Calculated properties

oxygen vacancy (V_O) in the vicinity of the HfO2/Ge(001) interface, HfO2 on the top face of Ge(001), site bonded to 3 Hf in the amorphous HfO2, 3.4 Å from interface 1
functional: TASK
remark: one site in one model; includes a wider rearrangement of the stack; the defect moves or rebonds away from this site; a lower structure may be missing; the same calculation in HSE06 missed its lab check
+2/0 trap level above the germanium valence band edge: 0.30 eV

polar orthorhombic (Pca21) Hf0.75Zr0.25O2 with Ti on 6.25% of the cation sites, cell and ions relaxed to zero stress, single Hf23Zr7Ti2O64 SQS cell
functional: r²SCAN+rVV10
remark: not checked against measurements
direction-averaged optical permittivity: 4.94

GaAs, Ta interstitial, charge +1, spin 1, about C3v symmetry, nucleus: Ga with 4 As at 2.38 to 2.55 Å and 1 Ta at 2.69 Å, 2.69 Å from the atom with the most spin, mean of 3 alike
functional: DD-PBE0 on HSE06 geometries
spin density integrated over the atom's Voronoi cell: 0.048 electrons

zircon-type HfSiO4, pair made of a Si-on-Hf antisite and a Si-on-Hf antisite, charge +1, spin 1/2, about C1 symmetry, nucleus: Si with 4 O at 1.60 to 1.71 Å, part of the defect, 7.07 Å from the atom with the most spin
functional: DD-PBE0 on HSE06 geometries
remark: the isotropic part lacks core polarization
isotropic ²⁹Si hyperfine parameter A_iso: 0.01 MHz
²⁹Si anisotropic HFCC A_aniso (A∥ = A_iso + 2A_aniso): -0.04 MHz

baddeleyite-type HfO2, pair made of a N interstitial and a Ti dopant on a Hf site, total magnetic moment 1 μB for q = 0 and 0 μB for q = -1
functional: HISS + one-dimensional multiphonon theory with HSE06 coupling
remark: one charge is never the lowest (negative U); the host also self-traps holes; other routes probably dominate; depends on where the coupling is taken; such values missed their lab check badly, and real capture can be far faster
σp (direct multiphonon, 300 K, q = -1): 1.2e-21 cm²

cluster of 6 manganese atoms on adsorbate-free CoSi2(111) whose surface is a Si-Co-Si trilayer, most stable isomer not lying flat on the surface
functional: r²SCAN+rVV10
r_min(Mn-Mn) within the cluster: 2.60 Å
d_min to surface Si: 2.44 Å
cluster net charge from Bader analysis: 2.44 e
Hirshfeld-partitioned net spin moment on the supported cluster: 2.8 μ_B
energy to detach the cluster from the support with its shape held frozen (positive if bound): 15.29 eV

pristine Ta(110), ordered monolayer of the amine C10H6F17N (R-NH2 → RNH2*, R = 1H,1H,2H,2H-perfluorodecyl), areal density 3.26 nm⁻², 1-molecule supercell
functional: r²SCAN+rVV10 on rev-vdW-DF2 geometries
remark: this kind of calculation missed its lab check; such changes were mostly too negative
change in work function after coating (Δφ): -1.41 eV

bare Ru(0001) surface, band of the bend of CH bonded to two C and Ru (mixed with the C-C stretch of CH bonded to two C and Ru; the 3rd highest in wavenumber of 7 such; one mode per cell) at the reacting site after the step C5H5* → C5H4* + H* (earlier: Cp is adsorbed alone), supercell cross-section 1.0 nm²
functional: GGA-PBEsol
remark: such values missed their lab check in r2SCAN+rVV10; the product may have lower forms
ν̃_harm: 1018 1/cm

m-HfO2 (-111) slab in vacuum (P21/c, 6 cation layers), clean film with 2 Lu on the Hf sublattice and 1 O vacancy per cell (A = 44 Å²), Lu in the second-outermost cation layer
functional: LDA on r²SCAN+rVV10 geometries
remark: the same calculation in r2SCAN+rVV10 missed its lab check; includes a move of the O vacancy to the surface
segregation energy of Lu from the film's middle, negative if favorable: -0.606 eV per Lu

AlN, pair made of a Hf dopant on an Al site and a B dopant on an Al site, minimum-energy configuration at every charge state
functional: DD-r²SCAN
remark: not checked against measurements
lowest eigenvalue of the elastic dipole tensor in charge state 0 (positive for lattice expansion): -7.5 eV
intermediate eigenvalue of the elastic dipole tensor in charge state 0 (positive for lattice expansion): -0.7 eV
highest principal component of the elastic dipole tensor, P_max (charge state 0, positive for expansion of the host): 3.6 eV

amorphous In-Ga-Zn oxide (In:Ga:Zn = 1:4:1), O atom (bonded to 2 In and 2 Ga; 3.84 Å from the defect) at interstitial H (charge +1; as a hydroxyl; nearest metals Ga at 2.3 Å, Zn at 2.3 Å, Ga at 2.4 Å, Ga at 2.5 Å and In at 2.8 Å)
functional: r²SCAN
remark: not checked against measurements; a learned potential made the glass; without the cell's charged background, about 0.2 eV higher per unit of positive charge; with the core hole its sign may differ
initial-state O 1s core-level shift (CLS) from the mean O binding energy in the defect-free film: 0.23 eV
O 1s BE shift (initial state only, same atom, defective minus pristine): 0.08 eV

bond cleavage in CH3OH* to yield CH3O* and H* on Rh(211) with an acetylacetonate adlayer of 1.7 ligands nm⁻², 1.78 nm² cell, acac: acetylacetonate
functional: r²SCAN+rVV10//rev-vdW-DF2
remark: the same calculation in rev-vdW-DF2 missed its lab check on clean surfaces' barriers; the barrier may be too high, as the path starts above the reactants' lowest state; the slab's lower magnetic state isn't used; the clean surface's cell may differ in width
transition-state destabilisation relative to the clean surface, both energies referenced to the gas (positive = less stable): 0.06 eV

amorphous Ga-Zn mixed oxide with a molar Ga-to-Zn ratio of 2:1, Ga atom (bonded to 4 O at 1.83 to 1.90 Å) (the highest in coupling of 3 such), defect-free, melt-quenched sample 6
functional: HSE06 on r²SCAN geometries
remark: such values missed their lab check; a learned potential made the glass
⁷¹Ga quadrupolar coupling constant C_Q: 13.5 MHz

the aqueous oxidation of the Si-Si bond of Si(OH)3-SiF3 (a cluster model of silicon) by peracetic acid, 3 further explicit waters, etchant at 1 mol/L, multistep oxidation
functional: ωB97M-V/C-PCM//B3LYP-D4
remark: this method missed its lab check
largest free energy barrier at 25 °C measured from the reactants or any preceding minimum: 40.5 kJ mol⁻¹
per-bond log10 TST rate (rate in s⁻¹) for 1 M etchant at T = 25 °C: 5.7

HfZrO4 (space group Pc), Cr on Hf's site, polar orthorhombic phase, Hf and Zr in alternate (001) planes, charge -1, spin 3/2, about C1 symmetry, nucleus: Cr with 6 O at 1.94 to 2.21 Å, part of the defect and with the most spin
functional: HSE06
remark: not checked against measurements
CQ(⁵³Cr): -6.82 MHz
electric field gradient asymmetry parameter: 0.35

amorphous SiO_x (x = 1.75) in a supercell of composition Si40O70, reaction Si-O + HBr → Si-Br + H-O of one molecule with one Si-O bond, for a single 1.65 Å bond selected for its low transition-state energy, attacked Si coordinated by 3 O and 1 Si, leaving O by 2 Si, Si–O–Si angle 135°
functional: r²SCAN on r²SCAN+rVV10 geometries
remark: the same calculation in r2SCAN+rVV10 missed its lab check on reaction energies; the glass is a bond-switching model
reaction energy ΔE referenced to the isolated molecule and the bare glass, negative if favorable: 0.14 eV

tetragonal (P42/nmc) HfO2 with Sr on 6.25% of the cation sites and compensating vacancies on 3.12% of the O sites, with the dopants filling adjacent cation planes in turn, normal to the polar phase's c axis, stress-free, Hf30Sr2O62 cell
functional: r²SCAN
remark: the same calculation in r2SCAN+rVV10 missed its lab check; the tetragonal cell is distorted, and is tetragonal only on average
energy relative to the polar o-phase (Pca2_1): 11.7 meV per formula unit

β-Ga2O3 (space group C2/m), F on O's site next to Fe on Ga's site, charge +1, spin 5/2, on the O site with 3 Ga at a mean 1.91 Å and the Ga site with 6 O at a mean 2.00 Å, about C1 symmetry, nucleus: Fe with 5 O at 1.93 to 2.10 Å and 1 F at 2.19 Å, part of the defect and with the most spin
functional: DD-PBE0 on HSE06 geometries
remark: transition-metal guests' couplings missed their lab check; the orbital term is left out, and may be large
isotropic ⁵⁷Fe hyperfine coupling constant A_iso: -20.2 MHz
anisotropic ⁵⁷Fe hyperfine coupling constant b (A∥ = a + 2b): 0.14 MHz

fluorine-containing Σ = 5 (001) twist boundary in face-centred cubic Ir, number of solute atoms per unit GB area = 1.35 nm⁻²
functional: r²SCAN
remark: this method missed its lab check
segregation energy at the most stable site, relative to the most stable site in bulk Ir (negative = bound): -1.64 eV

CCHCHCC on Si/Ti-terminated Ti5Si3(0001)
functional: rev-vdW-DF2
remark: this method missed its lab check
formation energy w.r.t. CH4(g) + H2(g): 5.12 eV

pristine W(110), C atom (in CH3; bonded to 3 H, and to 3 W of the surface; one of 2 alike) of the adsorbed product of the step AlMe2* → AlMe* + Me* (earlier: AlMe3 monomer dissociates at its bond to Me), adsorbed at an areal density of 0.88/nm²
functional: r²SCAN ΔSCF on r²SCAN+rVV10 geometries
remark: its lab check passed, but had no case like this; the product may have lower forms
binding energy of the C 1s photoemission line (zero at the Fermi level, calibrated using one measured line): 284.44 eV

hexagonal La2O3 (space group P-3m1), Hf on La's site next to interstitial H, in its lowest form at each charge
functional: HSE06
remark: not checked against measurements
relaxation volume in charge state 0: 2.2 Å3
biaxial strain coefficient of the formation energy, (001) plane, tensile strain positive, charge state q = 0: 86 meV/%
rate of change of the formation energy with uniaxial-stress tensile strain along [100], q = 0, lowest value over orientations: -14 meV/%
strain derivative of the defect formation energy for uniaxial stress along [100] (tensile strain positive), charge state 0, maximum over defect orientations: 29 meV/%

hydroxylated monoclinic ZrO2(-111), with 4.5 bridging OH per nm², band of the O-H stretch of OH bonded to two Zr (one mode per cell) at the reacting site after the step O-H* + HfCl4 → O-HfCl3* + HCl, 1.3 nm² cell
functional: rev-vdW-DF2
remark: such values missed their lab check in r2SCAN+rVV10; the product may have lower forms
ν̃_harm: 3585 1/cm

reaction SiH3CH3* → CH3* + SiH3* on Ru/Si-terminated CsCl-type RuSi(110) precovered with 13.4 O per nm², cell cross-section 0.97 nm^2
functional: r²SCAN+rVV10//rev-vdW-DF2
remark: the same calculation in rev-vdW-DF2 missed its lab check on clean surfaces' barriers; the surface itself rearranges; the layer rearranges into a lower form than its reference; it may split as it lands; the layer has a lower arrangement that the search missed; counts from the reactant's rearranged layer; the top may be too high, as its layer is in a higher form than the reactant's; may include a further rebuilding of the surface
barrier height from the adsorbed reactant to the transition state: 3.90 eV